## Y4SnN3 (yttrium tin nitride) (space group P6_3/mmc)
r²SCAN results
Fermi-level DOS projected onto Y 4d orbitals (per eV per Y atom): 0.24
Fermi-level DOS projected onto Sn 5s orbitals (per eV per Sn atom): 0.017
Fermi-level DOS projected onto Sn 5p orbitals (per eV per Sn atom): 0.21
Fermi-level DOS projected onto N 2p orbitals (per eV per N atom): 0.019